Within PBEsol, the (100) facet of At2Cl2Cs2Sn (I4/mmm) (8.3 Å film) is found to have an ionization potential of 4.68 eV.

Within r2SCAN, the (11-20) facet of AsGa2N (R3m) (5.4 Å film) is found to have an ionization potential of 5.14 eV.

Within r2SCAN, the (110) facet of AuC2Rb (P4/mmm) (12.6 Å film) is found to have an ionization potential of 4.78 eV.

Within PBEsol, the (001) surface of BiTeS (C2/m) (11.3 Å film) is found to have an ionization potential of 4.35 eV.

The (010) surface of ZnSe (Pmmn) (18.4 Å film) was studied in WC, where its ionization potential equals 5.57 eV. Measurements on ZnSe (F-43m) find an ionisation energy of 6.76 eV.

Within LDA, the (001) facet of F4Tl2Zn (I4/mmm) (13.8 Å film) is found to have an ionization potential of 6.21 eV.

Within PBEsol, the (11-20) facet of Al4AsGaSb4 (R3m) (8.6 Å film) is found to have an ionization potential of 4.90 eV.

The (110) surface of Sr2RuH6 (Fm-3m) (5.3 Å film) was studied in r2SCAN, where its ionization potential equals 3.89 eV.

The (010) surface of AgTlS (Pnma) (4.3 Å film) was studied in HSE06, where its ionization potential equals 4.72 eV.

A neutral Ca vacancy in a sheet of CaPS3 (40-atom cell) was studied in HSE06 (remark: doubtful), where its ionization potential equals 7.31 eV.

Within vdW-DF3-opt2, a film with its surfaces parallel to the (110) planes of CdSb2Sn (about 14 Å thick, with Bi for the outermost Sb) is found to have an ionization potential of 4.57 eV.

Within LDA, a free-standing 2D crystal of Mo4S5Se2Te (Pm) (2 layers) (remark: doubtful) is found to have an ionization potential of 4.81 eV.

The (100) facet of HfS4Sr2 (Pbam) (10.9 Å film) was studied in HSE06, where its ionization potential equals 5.70 eV.

Within r2SCAN, the (11-20) facet of Al4AsP2Sb (P3m1) (8.0 Å film) is found to have an ionization potential of 5.40 eV.

The (110) facet of BaBiHgNa (F-43m) (11.3 Å film) was studied in r2SCAN, where its ionization potential equals 3.33 eV.

The (100) surface of CaGeO3 perovskite (Pnma) (5.3 Å film) was studied in vdW-DF3-opt2, where its ionization potential equals 5.47 eV.